Simulation summary

h-MgO (P63/mmc), holes by HSE06+SOC -> S at carrier concentration 1e+18 cm⁻³ and T = 300 K 514 uV/K, S at carrier concentration 1e+19 cm⁻³ and T = 300 K 318 uV/K, S at carrier concentration 1e+20 cm⁻³ and T = 300 K 141 uV/K, S at carrier concentration 1e+21 cm⁻³ and T = 300 K 44 uV/K
BaCa3F8 (Pm-3m) by HSE -> optical permittivity ε$_{opt}$ 2.16, refr. index 1.47, optical anisotropy Δn 0.000, below-gap reflectance 0.036, optical polarizability 11.9 Å³ per formula unit
Sc3AsTe3 (P21/m), electrons by r2SCAN+SOC (remark: The undoped crystal's own electrons and holes change the coefficient by 10 μV/K or more up to 10²⁰ per cm³ at 300 K, up to 10²¹ at 600 K and up to 10²¹ at 900 K, and the second set's often at heavier doping and lower temperature too. Those values hang on the overlap, and on giving electrons and holes the same relaxation time. r2SCAN can close a real gap) -> maximum S²σ/τ at 300 K 3.5 ×10¹⁰ W/(m K² s), maximum S²σ/τ at 600 K 6.7 ×10¹⁰ W/(m K² s), maximum S²σ/τ at 900 K 13 ×10¹⁰ W/(m K² s)
tetragonal AuAl$_5$Te$_8$ (P$\bar{4}$2m, tetragonal) by r2SCAN+rVV10 -> rms atomic displacement of gold per Cartesian direction at 0 K 0.049 angstrom, rms atomic displacement of aluminum per Cartesian direction at 0 K 0.055 angstrom, rms atomic displacement of tellurium per Cartesian direction at 0 K 0.041 angstrom
triclinic ZnFeP$_2$O$_7$ (P$\bar{1}$, triclinic), T = 600 K by r2SCAN+U -> cubic force at classical thermal amplitudes (% of harmonic) 19, percent of heat-carrying phonon scattering due to four-phonon processes 24, percentage contribution of tunneling to thermal conductivity 45
tetragonal MgRuSn$_4$ (I4/mcm, tetragonal) by r²SCAN -> temperature coefficient of resistivity at 300 K 0.36 % per K, electrical resistivity at 77 K 5.6 micro-ohm cm, lowest 8 nm nanowire resistivity among the three axes at 300 K 23 micro-ohm cm, current-weighted MFP at 300 K 19 nm, transport relaxation time τ$_{tr}$ (Drude model, 300 K) 24 fs, Wiedemann–Franz estimate of κ$_e$ at T = 300 K 22 W/(m K)
BiTeCl (P63mc), at 300 K by r2SCAN+rVV10 -> lattice thermal conductivity along the a axis within a single 100 nm grain 2.3 W/(m K), phonon thermal conductivity in the b direction inside one 100 nm grain 2.3 W/(m K), c-axis lattice thermal conductivity of a single 100 nm grain 0.50 W/(m K)
tetragonal Pb$_3$SnTe$_4$ (P4/mmm, tetragonal), electrons by HSE06+SOC -> largest ratio of power factor to scattering time at 300 K with a thermopower of at least 100 μV/K in magnitude 3.5 ×10¹⁰ W/(m K² s), largest ratio of power factor to scattering time at 600 K with a thermopower of at least 100 μV/K in magnitude 15 ×10¹⁰ W/(m K² s), largest ratio of power factor to scattering time at 900 K with a thermopower of at least 100 μV/K in magnitude 51 ×10¹⁰ W/(m K² s)